Simulation summary

(110)-oriented Ba3Cu2Si4 surface (space group C2/m), 7.7 Å thick film by hybrid DFT (HSE06) (remark: doubtful: it includes the strain energy of another functional's geometry) -> surface energy 0.67 J/m2